DFT results

S-doped 4H-SiC (P6₃mc, 1.56% of Si sites substituted, 7.6×10²⁰ cm⁻³), q = 0 dopants repeated periodically, hexagonal site bonded to 4 C, r2SCAN lattice constants of the undoped host, Cₛ site symmetry, spin-orbit omitted by HSE06 on r2SCAN geometries (remark: not checked against measurements; another form is close in energy, and other methods may prefer it; other states lie between the host-like edges) => calculated change in the band gap on doping (between the host-like band edges) -0.059 eV, calculated gap between the doped cell's filled and empty bands (at the sampled k-points) 1.712 eV
cleavage of the Ti–O bond by HBr in water for the Ti(OH)3-OTi(OH)3 cluster model of TiO2, 3 more waters included explicitly, 1 mol dm⁻³ etchant with its components already associated, metal first takes up the new ligand by ωB97M-V/C-PCM//B3LYP-D4 (remark: this method missed its lab check; the change with temperature is unreliable; rough, as its top isn't a saddle; the metal has fewer neighbors than in many solids, so may react far more easily than its film; the metal may hold too few waters; ωB97M-V's barriers on metals are below measured ones; forms with a further bridge, which can be much lower, were left out) => log10 of the Eyring rate per bond in s⁻¹ (80 °C, 1 mol/L of preassociated etchant) 3.7
am-Ga2O3, O atom (bonded to 3 Ga; 3.73 Å from the defect) at an O vacancy holding one H (charge -1; as H on metal; the missing O was bonded to 3 Ga; nearest metals Ga at 1.7 Å, Ga at 1.9 Å, Ga at 2.1 Å, Ga at 3.1 Å and Ga at 3.3 Å) by LAK on r2SCAN geometries (remark: such values missed their lab check; a learned potential made the glass; metals trap two of the electrons; includes a lasting rearrangement of the glass) => quadrupole coupling C_Q of ¹⁷O 4.52 MHz
OsAl in Pm-3m, K migration by the vacancy mechanism, on Al's site, paired with a vacancy of Al by RPBE on r2SCAN geometries (remark: the same calculation in r2SCAN missed its lab check) => activation energy of diffusion at a fixed vacancy concentration 1.87 eV
amorphous multicomponent oxide with In, Ga and Zn cations in a mole ratio of 10:1:1, In atom (bonded to 5 O; to 6 O without the defect; 2.47 Å from the defect) at an O vacancy (charge +2; the missing O was bonded to 2 In and 1 Zn; nearest metals Zn at 1.7 Å, In at 2.5 Å, In at 2.6 Å, In at 3.4 Å and In at 3.5 Å) by LAK on r2SCAN geometries (remark: such values missed their lab check, which had only other elements; a learned potential made the glass) => quadrupole coupling C_Q of ¹¹⁵In 166 MHz
orthorhombic Pmc2₁ MgZnO2 with Ga at 1.3×10²¹ cm⁻³ on 6.25% of Zn sites, ordered alloy, periodic dopants in charge state q = 0, undoped lattice parameters from r2SCAN, w/o SOC by HSE06 on r2SCAN geometries (remark: not checked against measurements) => Fermi level above the conduction band edge (undoped host with as many electrons in jellium) 1.144 eV
V_Ga + H near the Al2SiO5/GaN(0001) interface, 3.5 Å inside GaN from interface 1, Al2SiO5/GaN on the (0001) Ga face by TASK (remark: one site in one model; the same calculation in HSE06 missed its lab check) => transition level above valence band of GaN (-1/-2) 1.40 eV
(101)-oriented alpha-cristobalite SiO2 with 4.9 Q3 Si-OH surface sites per nm², band of the bend of CH bonded to two C and Ru (mixed with the C-C stretch of CH bonded to two C and Ru; the 3rd highest in wavenumber of 5 such; 2 modes per cell) at the reacting site before the step O-Ru(C5H5)* + H2O + H2O → O-Ru(OH)* + CpH + H2O (earlier: RuCp2 binds at O-H and loses Cp as CpH), slab model with a cell area of 1.6 nm² by GGA-PBEsol (remark: not checked against measurements) => infrared intensity (per cell, field normal to the surface) 2.5 km/mol